Simulation summary

B1 calcium monosulfide, +2.4% strain along the [001] axis, no transverse cell relaxation by WC (remark: doubtful) → m_e* 0.41 mₑ
cubic ordered In0.25Al0.75As in P-43m by DFT-PBEsol → m_e* 0.14 mₑ
cubic strontium difluoride, ε_biax = -1.5% in the (110) plane by WC → m_e* 0.51 mₑ
tetragonal ordered Ga0.5Al0.5P in P-4m2 by DFT (r2SCAN) → m_e* 0.42 mₑ
6H-carborundum, [0001] axis strained uniaxially by +3% by PBE+D3(BJ) → m_e* 0.67 mₑ; vs observed: unstrained SiC (6H, P63mc): electron mass 0.61 m_e
zinc blende ZnO, under 3 GPa by revPBE+D3(BJ) → m_e* 0.15 mₑ; vs observed: ZnO (hexagonal, P63mc) at ambient pressure: electron mass 0.27 m_e (300 K)
trigonal GaN2Y in P3m1 by DFT-PBE → m_e* 0.15 mₑ
ZnSiN2 in P3m1, -2% biaxial strain in the (0001) plane by DFT-PBEsol → m_e* 0.25 mₑ
zinc blende cadmium(II) telluride, [001] axis strained uniaxially by +3% by DFT-PBEsol → m_e* 0.05 mₑ; vs observed: unstrained CdTe (F-43m): electron mass 0.11 m_e (298 K)
zinc blende aluminum monophosphide in F-43m, [001] axis strained uniaxially by +2% by DFT-PBE → m_e* 0.34 mₑ
tetragonal barium dioxide by DFT (r2SCAN) → m_e* 0.54 mₑ
BaF2 in Fm-3m, on the lattice of PbF2 by GLLB-SC → m_e* 1.25 mₑ
rhombohedral AsBa2Cl in R-3m by DFT-PBEsol → m_e* 0.43 mₑ
cubic ordered Ba0.25Sr0.75S in Pm-3m by DFT (LDA) → m_e* 0.41 mₑ
ScAgSe2 in P-3m1, +1.5% biaxial strain in the (0001) plane by rev-vdW-DF2 → m_e* 0.61 mₑ
cristobalite-like GeSe2 in I-42d by PBEsol+SOC → m_e* 0.55 mₑ
calcite (calcium carbonate), under 10 GPa by r²SCAN+rVV10 (remark: doubtful) → m_e* 1.76 mₑ
zinc-blende ZnSe in F-43m, -1.5% biaxial strain in the (001) plane by r²SCAN+D3(BJ) → m_e* 0.13 mₑ; vs observed: unstrained ZnSe (cubic, F-43m): electron mass 0.16 m_e
KAg3Cl4 in Pm-3m by PBE+D4 → m_e* 0.29 mₑ
KAsS2 in R-3m by WC → m_e* 0.22 mₑ
rutile hafnium(IV) oxide in P4_2/mnm by r²SCAN+rVV10 → m_e* 0.75 mₑ
rhombohedral Al2InN4Sc in R-3m by DFT-PBE → m_e* 0.48 mₑ
trigonal Cd2HgS3 in P3m1 by DFT-PBEsol → m_e* 0.05 mₑ
trigonal C2SiZr in P3m1, [11-20] axis strained uniaxially by +2.4% by rSCAN (remark: doubtful) → m_e* 0.30 mₑ
tetragonal In2N4ScY in P4mm by DFT-PBEsol → m_e* 0.28 mₑ
trigonal ordered AlP0.5As0.5 in P3m1, ε_biax = +2.4% in the (11-20) plane by DFT-PBE → m_e* 0.33 mₑ
α-potassium acid fluoride in I4/mcm by DFT (LDA) → m_e* 0.56 mₑ
wurtzite AlN in P63mc by DFT (LDA) → m_e* 0.32 mₑ
2H-copper(I) gallium oxide in P6_3/mmc by rSCAN → m_e* 0.48 mₑ
cubic aluminium arsenide, [001] axis strained uniaxially by -1% by DFT-PBEsol (remark: doubtful: the result may have an error that comes from the set-up or the analysis) → m_e* 0.33 mₑ; vs observed: unstrained AlAs (F-43m): electron mass 0.34 m_e (300 K, density-of-states, per valley)
wurtzite boron nitride by DFT-PBEsol → m_e* 0.41 mₑ
Ruddlesden-Popper dibarium stannate, [001] axis strained uniaxially by +0.8% by optB88-vdW → m_e* 0.37 mₑ